DFT results

[SCAN+rVV10] IrRuLaP₂ in I4̄m2, No. 119: density of states within about 0.2 eV of the Fermi level = 0.342 states/eV per atom
[WC] Ga₂ZrHf in Amm2, No. 38: density of states within about 0.2 eV of the Fermi level = 0.568 states/eV per atom, mean Fermi velocity = 4.339 10⁵ m/s
[r2SCAN+rVV10] NbCaP in P4/nmm, No. 129, fixed CaZrP cell: density of states within about 0.2 eV of the Fermi level = 0.839 states/eV per atom
[hybrid DFT (HSE06)] PdTa in P4/mmm, No. 123: density of states within about 0.2 eV of the Fermi level = 0.533 states/eV per atom, mean Fermi velocity = 7.557 10⁵ m/s